compound & system & method & remark & overall free-energy barrier ΔG‡ (80 °C, largest climb from the reactants or any earlier minimum) [kJ/mol] & lg(k/s⁻¹) per bond from Eyring theory at 80 °C and c(etchant) = 1 mol/L \\
\hline
breaking of the Ge-Si bond in a cluster model of SiGe, Ge(SiH3)2F-SiH3, on reaction with HF in the aqueous phase & 3 further explicit waters, etchant at 1 mol/L, associative path & ωB97M-V/SMD//B3LYP-D4 & this method missed its lab check; the change with temperature is unreliable; ωB97M-V's barriers for Ge and SiGe are far above those from measured etch rates & 164.5 & -11.5 \\